orthorhombic ordered Hg0.75Zn0.25S in Amm2, no. 38 (Ima2 site ordering) was studied in r2SCAN, where its energy relative to the P-43m ordering equals 12.58 meV/atom. Within PBEsol, Au3NbTe4 in P-42m is found to have an energy relative to the P-43m ordering of 179.0 meV/atom.